SG4 predicts that BaSeP2O8 (space group C2/m, monoclinic) has a volume per atom of 13.9 A^3/atom. AM05 predicts that vanadium at the hafnium position in hafnium silver sulfide HfAg3S4 (space group P-43m, cubic) (1 in 4) (remark: doubtful: it includes the strain energy of another functional's geometry) has a substitution energy of 0.76 eV. GGA-PBEsol gives the (001) surface of SrGeN2 (space group P21/c, monoclinic) (5.2 Å film) a γ_surf of 1.21 J/m^2. r²SCAN predicts that palladium at the silver position in Ba3SrAg intermetallic (space group Pm-3m, cubic) (25% Pd) has a unit cell dimension a of 6.555 Å, an average distance from the impurity site to the 6 nearest atoms of 3.180 Å and a ΔV_atom/V_atom of -2.238 %. LAK gives CaMnGe2O7 (space group C2) a theoretical maximum bandgap in the neighbourhood of the Fermi energy of 1.704 eV and a theoretical HOMO-LUMO energy gap ΔE_HL of 1.704 eV. HSE gives CsRbAg6Te2S2 (space group Cm, monoclinic) a Te–neighbour distance averaged over the 3 closest atoms of 2.649 Å and a S–neighbour distance averaged over the 3 closest atoms of 2.409 Å. HSE predicts that indium at the zinc position in wurtzite-stannite copper zinc silicon selenide (1 in 4) (remark: doubtful: it includes the strain energy of another functional's geometry) has a substitution energy of 1.60 eV. r2SCAN+rVV10 predicts that the (100) surface of yttrium nickel silicide Y3Ni2Si2 (space group Immm, orthorhombic) (8.0 Å film) has a γ_surf of 1.77 J/m^2.